{"formula": "InGaZnO4 in a low-density amorphous state at 5.53 g/cm³", "case": "O atom (bonded to 3 In and 1 Zn at 1.96 to 2.30 Å), undefected host, quenched structure no. 2", "xc": "r2SCAN with semicore states", "remark": "such values missed their lab check; a learned potential made the glass", "electric quadrupole coupling constant C_Q of the O-17 nucleus [MHz]": -1.69}